compound	symmetry	functional	remark	calculated bandgap [eV]	experiment
ordered Ga0.5Al0.5Sb	R3m, No. 160	HSE	-	1.0	-
CaVO2	R-3m	r²SCAN	-	2.0	-
Sr4ZrO6	R-3c, No. 167	HSE	-	5.2	-
HoPt4B	P6/mmm, No. 191	r²SCAN	4f levels left out	0.0	-
Tb2FeC4	Ibam, No. 72	r²SCAN	4f levels left out	0.0	-
NaSr4B3N6	Im-3m, No. 229	HSE	-	3.1	-
HgFe2(AsO4)2(OH)2	P21/c, No. 14	r2SCAN+U	-	2.8	-
GaAl4Sb5	Imm2	HSE	-	1.6	Al0.8Ga0.2Sb (alloy, F-43m): band gap 1.49 eV (300 K, cast ingot, p-type 8.6e17 to 2.8e18 cm-3, optical)
Ge5Te6	P-31c	HSE	-	0.2	-
Ag2GeO3	Cmc21	HSE	-	1.5	Ag2GeO3 (phase not stated): band gap 1.8 eV
TlCuTiSe3	P21/m	HSE	-	0.9	-
chromium antimonate (CrSbO4)	I41md, No. 109	HSE	-	2.7	-